[HSE06 hybrid DFT] PdTi3O7 in P21/m: E_f = -2.62 eV atom⁻¹
[r2SCAN+rVV10] Tl4WO5 in I4: E_f = -1.46 eV atom⁻¹
[r2SCAN meta-GGA] CdSiO3 (cadmium metasilicate) in I41/a: E_f = -2.29 eV atom⁻¹ [expt.: CdSiO3 (phase not stated): formation enthalpy -1189 kJ/mol (298 K)]
[r2SCAN meta-GGA] Mn3NiSb4 in P63/mmc: E_f = -0.18 eV atom⁻¹
[r2SCAN meta-GGA] BeAs2O6 in P42/mnm: E_f = -1.55 eV atom⁻¹
[r2SCAN+U+rVV10] CuAlF5 in C2/c: E_f = -3.00 eV atom⁻¹
[r2SCAN meta-GGA] TmHS in P-6m2: E_f = -1.77 eV atom⁻¹
[HSE06+D3] Pb2Bi2Te2Se3 in P-3m1: E_f = -0.46 eV atom⁻¹
[r2SCAN meta-GGA] Ba3Ca2Ge2N6 in C2/m: E_f = -0.81 eV atom⁻¹
[r2SCAN meta-GGA] Ta3N in R-3c: E_f = -0.71 eV atom⁻¹
[r2SCAN meta-GGA] Sr2Bi2ZnTi3O12 in Cmm2: E_f = -2.67 eV atom⁻¹
[r2SCAN+rVV10] CsGaTe2 in C2/c: E_f = -0.89 eV atom⁻¹
[r2SCAN+U] CuZnTiO4 in Imma: E_f = -2.12 eV atom⁻¹
[r2SCAN+U] PbBiMnO4 in P-421c: E_f = -1.54 eV atom⁻¹
[r2SCAN+rVV10] BiSbAs2 in Pm: E_f = -0.02 eV atom⁻¹
[HSE06 hybrid DFT] HfOS (hafnium oxysulfide) in P213: E_f = -2.70 eV atom⁻¹
[r2SCAN meta-GGA] Zr2Nb5In in P4/mmm: E_f = -0.10 eV atom⁻¹
[r2SCAN+U] Ti2V2O9 in C2/c: E_f = -2.73 eV atom⁻¹
[r2SCAN meta-GGA] Be6B2S in Immm: E_f = -0.14 eV atom⁻¹
[r2SCAN+U] Pb2MgMoO6 in Pnma: E_f = -1.97 eV atom⁻¹
[r2SCAN meta-GGA] Pt5Al2O4 in P-3m1: E_f = -1.56 eV atom⁻¹
[r2SCAN+rVV10] K3Tc4O12 in P4/mmm: E_f = -1.78 eV atom⁻¹
[HSE06 hybrid DFT] RaSrCu4O8 in Cmmm: E_f = -1.20 eV atom⁻¹
[r2SCAN meta-GGA] CaZnP2 in P21/m: E_f = -0.81 eV atom⁻¹